* Cr3PtP4 (space group Pm): DFT-r2SCAN DOS at EF with SOC 0.41 per eV per atom, SOC-corrected cohesive energy 4.14 eV/atom
* WNbTa₃ (space group C2/m, #12): DFT-r2SCAN DOS at EF with SOC 1.10 per eV per atom, SOC-corrected cohesive energy 7.33 eV/atom
* PtHf₆Te₂ (space group P6̄2m, #189): DFT-r2SCAN DOS at EF with SOC 0.47 per eV per atom
* GaIrRhSc (space group Pmmm, #47): DFT-r2SCAN DOS at EF with SOC 0.13 per eV per atom
* La3Ni3Sn (space group P63/m): DFT-r2SCAN DOS at EF with SOC 0.60 per eV per atom
* SnNi₃Ca₂Ge (space group Pmma, #51): DFT-r2SCAN DOS at EF with SOC 0.53 per eV per atom
* MoTiHf (space group Amm2, #38): DFT-r2SCAN DOS at EF with SOC 1.19 per eV per atom
* AuPd₈La₃ (space group R3m, #160): DFT-r2SCAN DOS at EF with SOC 0.30 per eV per atom
* Sn₄Au₂Y₃ (space group C2/m, #12): DFT-r2SCAN DOS at EF with SOC 0.40 per eV per atom
* Pt₂Ni₃Y (space group P6/mmm, #191): DFT-r2SCAN DOS at EF with SOC 0.66 per eV per atom, SOC-corrected cohesive energy 5.22 eV/atom
* Ge₂TaNbS₄ (space group P6̄m2, #187): DFT-r2SCAN DOS at EF with SOC 0.28 per eV per atom